{"formula": "O interstitial near the m-ZrO2(001)/a-SiO2 interface", "case": "2.4 Å into the monoclinic ZrO2 from interface 1, bonded to 1 O at charge +2, bonded to 1 Si + 1 Zr at charge -2", "xc": "TASK", "remark": "one site in one model; includes a wider rearrangement of the stack; the defect moves or rebonds away from this site; not converged with the cell's size; its depth differs with its charge; the same calculation in HSE06 missed its lab check", "CTL (+2/0) relative to the m-ZrO2 VBM [eV]": 2.29}